HSE run on SnTi3O7 [P21/m] finished: theoretical largest gap near EF = 2.634 eV, theoretical energy gap between occupied and unoccupied states = 2.634 eV
GGA-PBEsol run on KAlS2 [C2/c] finished: E_f = -1.29 eV per atom
PET-OMat-S (machine-learned potential) run on AuCu2In [I-4m2], Pt substituting for Au, 1 in 9 finished: substitutional energy = -0.65 eV
r²SCAN run on Ga3PAsSb [P21], Sn_Sb center, 1 out of 8 finished: a = 4.006 angstrom, b = 6.702 angstrom, c lattice constant = 10.78 angstrom, average bond length at the dopant site (4 nearest neighbors) = 2.592 angstrom, atomic volume change ΔΩ/Ω0 = -0.076 %
OFR2 run on Hf5Ru6Sn [Immm], Sc substituting for Hf (site 2 of 3), 20% Sc finished: D(E) averaged from about 0.4 eV below to about 0.4 eV above EF = 0.305 states/eV per atom
HISS run on CaZnAsH [R-3m] finished: me* = 0.45 m_0
r²SCAN run on zinc molybdate [C2/c] finished: median optical excitation energy = 6.245 eV
LDA run on Pt3Pd7 [C2/m], (100) surface, 6.9 Å film (remark: doubtful: it includes the strain energy of another functional's geometry) finished: surface formation energy = 2.52 J m-2